Calculated properties

With BLYP, we obtain for CsInBiH (No. 156) (ε_biax = +1% in the (0001) plane) an energy relative to the unstrained structure of 0.946 meV per atom and a ⟨σ∥⟩ (tension positive) of 0.402 GPa.
Calculations on Pb2Ag2Bi2Se3S3 (Pm) with DFT (PBEsol) yield a mean atomic volume of 24.9 Å³/atom.
Calculations on AlSnSb (No. 164) with MACE-MPA-0 (machine-learned potential) yield a minimum optical phonon frequency ω_min at the Γ point (imaginary modes negative) of 19.47 cm^-1.
With HSE06 hybrid DFT, we obtain for PrAuO3 (No. 167) (constrained to the PrCuO3 lattice) a magnetic moment per atom of 0.40 μ_B/atom.